non-crystalline Ga-Zn oxide of metal composition Ga:Zn = 1:5, Zn atom (bonded to 3 O; to 4 O without the defect; 2.53 Å from the defect) at an O vacancy with one H 2.3 Å away (charge -1; as H on metal; the missing O was bonded to 2 Ga and 1 Zn; the metals nearest to the vacant site are Ga at 1.6 Å, Ga at 1.8 Å, Zn at 2.5 Å, Zn at 2.9 Å and Zn at 3.3 Å) by LAK on r²SCAN geometries (remark: such values missed their lab check; a learned potential made the glass; metals trap two of the electrons, and in HSE06 such forms are almost never as stable as charge +1) -> ⁶⁷Zn quadrupole coupling C_Q (eQV_zz/h) 46.2 MHz
amorphous In-Zn oxide (In:Zn = 1:2), Zn atom (bonded to 4 O; 3.21 Å from the defect) at an O vacancy (charge +2; the missing O was bonded to 3 Zn; nearest metals Zn at 2.1 Å, Zn at 2.2 Å, Zn at 2.8 Å, Zn at 2.8 Å and Zn at 3.2 Å) by r²SCAN (remark: such values missed their lab check; a learned potential made the glass) -> ⁶⁷Zn quadrupole coupling C_Q (eQV_zz/h) 25.4 MHz, EFG tensor asymmetry 0.84
amorphous In-Ga-Zn oxide (In:Ga:Zn = 1:3:6), Zn atom (bonded to 4 O at 1.95 to 2.02 Å), defect-free, quenched sample 5 by LAK on r²SCAN geometries (remark: such values missed their lab check; a learned potential made the glass) -> ⁶⁷Zn quadrupole coupling C_Q (eQV_zz/h) 19.9 MHz
amorphous In-Ga-Zn-O (In:Ga:Zn = 1:1:4), Zn atom (bonded to 4 O; 3.94 Å from the defect) at an O vacancy (charge +2; the missing O was bonded to 1 Ga and 2 Zn; nearest metals Zn at 2.1 Å, Zn at 2.3 Å, Ga at 2.9 Å, Zn at 3.1 Å and Zn at 3.2 Å) by LAK on r²SCAN geometries (remark: such values missed their lab check; a learned potential made the glass) -> ⁶⁷Zn quadrupole coupling C_Q (eQV_zz/h) -11.2 MHz
non-crystalline Ga-Zn oxide of metal composition Ga:Zn = 1:1, Zn atom (bonded to 4 O; 1.83 Å from the defect) at an O vacancy (charge +2; the missing O was bonded to 2 Ga and 1 Zn; nearest metals Zn at 1.8 Å, Ga at 2.0 Å, Ga at 2.4 Å, Ga at 3.0 Å and Zn at 3.2 Å) by HSE06 on r²SCAN geometries (remark: such values missed their lab check; a learned potential made the glass) -> ⁶⁷Zn quadrupole coupling C_Q (eQV_zz/h) 34.1 MHz
amorphous Ga-Zn oxide (Ga:Zn = 1:2), Zn atom (bonded to 4 O; 2.67 Å from the defect) at an O vacancy holding two H (charge 0; as two H on metals; the missing O was bonded to 1 Ga and 3 Zn; nearest metals Zn at 2.0 Å, Ga at 2.2 Å, Zn at 2.3 Å, Zn at 2.3 Å and Ga at 3.3 Å) by r²SCAN (remark: such values missed their lab check; a learned potential made the glass) -> ⁶⁷Zn quadrupole coupling C_Q (eQV_zz/h) -15.9 MHz, EFG tensor asymmetry 0.58
non-crystalline In-Zn oxide of metal composition In:Zn = 1:5, Zn atom (bonded to 4 O; to 5 O without the defect; 3.19 Å from the defect) at an O vacancy (charge 0; the missing O was bonded to 1 In and 3 Zn; nearest metals Zn at 1.7 Å, In at 1.8 Å, Zn at 2.1 Å, Zn at 2.2 Å and Zn at 3.2 Å) by LAK on r²SCAN geometries (remark: such values missed their lab check; a learned potential made the glass; includes a lasting rearrangement of the glass) -> ⁶⁷Zn quadrupole coupling C_Q (eQV_zz/h) 48.1 MHz
non-crystalline In-Zn oxide of metal composition In:Zn = 5:1, Zn atom (bonded to 4 O; 3.11 Å from the defect) at an O vacancy holding one H (charge +1; as H on metal; the missing O was bonded to 3 In; nearest metals In at 2.0 Å, In at 2.0 Å, In at 2.2 Å, Zn at 3.3 Å and In at 3.6 Å) by HSE06 on r²SCAN geometries (remark: such values missed their lab check; a learned potential made the glass) -> ⁶⁷Zn quadrupole coupling C_Q (eQV_zz/h) 13.4 MHz
amorphous In-Ga-Zn oxide (In:Ga:Zn = 3:1:1), Zn atom (bonded to 4 O; to 5 O without the defect; 2.57 Å from the defect) at an O vacancy with one H 3.6 Å away (charge -1; as H on metal; the missing O was bonded to 2 In and 1 Zn; the metals nearest to the vacant site are In at 1.6 Å, In at 2.1 Å, In at 2.2 Å, Zn at 2.6 Å and Zn at 3.1 Å) by HSE06 on r²SCAN geometries (remark: such values missed their lab check; a learned potential made the glass; it may ionize in a larger cell; metals trap two of the electrons, and in HSE06 such forms are almost never as stable as charge +1; the sign means little, as η is near 1) -> ⁶⁷Zn quadrupole coupling C_Q (eQV_zz/h) -24.6 MHz
amorphous In-Ga-Zn-O (In:Ga:Zn = 5:1:6), Zn atom (bonded to 5 O at 2.01 to 2.23 Å), defect-free, melt-quenched sample 5 by LAK on r²SCAN geometries (remark: such values missed their lab check; a learned potential made the glass) -> ⁶⁷Zn quadrupole coupling C_Q (eQV_zz/h) 13.7 MHz
amorphous In-Ga-Zn-O (In:Ga:Zn = 1:1:2), Zn atom (bonded to 4 O at 1.95 to 2.07 Å), defect-free, melt-quenched sample 8 by LAK on r²SCAN geometries (remark: such values missed their lab check; a learned potential made the glass) -> ⁶⁷Zn quadrupole coupling C_Q (eQV_zz/h) -20.5 MHz
amorphous In-Ga-Zn-O (In:Ga:Zn = 2:1:3), Zn atom (bonded to 4 O at 1.95 to 2.13 Å), defect-free, melt-quenched sample 5 by r²SCAN with semicore states (remark: such values missed their lab check; a learned potential made the glass) -> ⁶⁷Zn quadrupole coupling C_Q (eQV_zz/h) 21.8 MHz